DFT results

formula & case & method & remark & result \\
\hline
Al–Cl bond cleavage in Al(N(CH$_{3}$)$_{2}$)Cl$_{2}$* yielding Al(N(CH$_{3}$)$_{2}$)Cl* and Cl* on the Al/Sc termination of Al$_{3}$Sc(111) & - & optB88-vdW//rev-vdW-DF2 & the same calculation in rev-vdW-DF2 missed its lab check & activation barrier relative to the adsorbed reactant 0.33 eV; transition-state energy referenced to the vapour-phase reactant -1.78 eV \\
gas-phase formation of TaClF$_{4}$ and HF from TaF$_{5}$ and HCl by protonolysis & - & ωB97X-D3(BJ) & - & length of the newly formed Ta–Cl bond in the first product 2.27 Å; Mayer bond order (MBO) of the newly formed Ta–Cl bond in the first product 1.19; Hirshfeld stockholder charge on the first product's tantalum atom 0.93 e; H-F bond length in the second product (bond formed by the reaction) 0.93 Å; BO_Mayer(H–F) of the new bond in product 2 0.97 \\
GaN & (H$_{\mathrm{i}}$–N$_{\mathrm{i}}$) defect complex, charge +1, spin 1/2, about C1 symmetry, nucleus: N with 1 H at 1.03 Å, 1 N at 1.34 Å and 2 Ga at 1.97 to 1.99 Å, part of the defect, 1.34 Å from the atom with the most spin & r2SCAN on HSE06 geometries & in a test radical the isotropic part was over 25% off the all-electron value & ¹⁴N isotropic hyperfine coupling constant 9.88 MHz; dipolar hyperfine coupling T of ¹⁴N (A∥ = A$_{iso}$ + 2T) 11.1 MHz \\
acetone adsorbed on a free monolayer of MoS2 & coverage 0.72 per nm², intact & r2SCAN+rVV10 & - & adsorption-induced deformation energy of the surface 0.00 eV; energy cost of distorting the adsorbate from its free geometry to its adsorbed geometry 0.00 eV; adsorbate-surface interaction energy E$_{int}$ at the adsorbed geometry -0.35 eV; nonlocal correlation contribution to the adsorption energy (dispersion) -0.24 eV \\